Calculated properties

DFT (r2SCAN) run on AgBiPCl, freestanding sheet, -1% in-plane biaxial strain finished: mean nearest-neighbour distance = 2.624 angstrom, out-of-plane distance between the outermost atoms = 4.525 angstrom, minimum first-shell distance around Bi = 2.699 angstrom, distance from bismuth to the furthest atom in its first coordination sphere = 2.699 angstrom